Calculated properties

| Compound | Space group | Case | Theory | Remark | Result |
|---|---|---|---|---|---|
| AlPt₂ | Pnma | r2SCAN structure, axes b < a < c | LAK | - | product ρλ of resistivity and mean free path (constant mean free path, along a) 23.7 ×10⁻¹⁶ Ω m²; product ρλ of resistivity and mean free path (constant mean free path, along b) 14.6 ×10⁻¹⁶ Ω m²; product ρλ of resistivity and mean free path (constant mean free path, along c) 12.3 ×10⁻¹⁶ Ω m²; product ρλ of resistivity and mean free path (constant mean free path, from the conductivity's mean over directions) 15.7 ×10⁻¹⁶ Ω m² |
| W | Im-3m | r2SCAN structure | HSE06 | - | product ρλ of resistivity and mean free path (constant mean free path) 9.96 ×10⁻¹⁶ Ω m² |
| Mo₅SiB₂ | I4/mcm | r2SCAN structure | HSE06 | - | product ρλ of resistivity and mean free path (constant mean free path, along a) 11.6 ×10⁻¹⁶ Ω m²; product ρλ of resistivity and mean free path (constant mean free path, along c) 8.55 ×10⁻¹⁶ Ω m²; product ρλ of resistivity and mean free path (constant mean free path, from the conductivity's mean over directions) 10.4 ×10⁻¹⁶ Ω m² |
| ZnNaSb | P4/nmm | r2SCAN structure | LAK | its Fermi surface is small, so slight doping could change this greatly; it has a gap, or nearly one, in some functional, so may be no metal | product ρλ of resistivity and mean free path (constant mean free path, along a) 132 ×10⁻¹⁶ Ω m²; product ρλ of resistivity and mean free path (constant mean free path, along c) 831 ×10⁻¹⁶ Ω m²; product ρλ of resistivity and mean free path (constant mean free path, from the conductivity's mean over directions) 184 ×10⁻¹⁶ Ω m² |